Task: estimate the DD-RSH-CAM result for the platinum interstitial (Pt_i) in wurtzite InN.
Answer: r_min(Pt–N), charge state q = +2 1.84 Å and r_min(Pt–N), charge state q = +1 1.93 Å

Task: estimate the DFT-HSE06 result for interstitial Pt in Si2CN4 in Aea2.
Answer: r_min(Pt–N), charge state q = +2 2.07 Å, r_min(Pt–C), charge state q = 0 2.04 Å, r_min(Pt–C), charge state q = -1 1.93 Å, r_min(Pt–C), charge state q = -2 2.01 Å and r_min(Pt–C), charge state q = -4 1.88 Å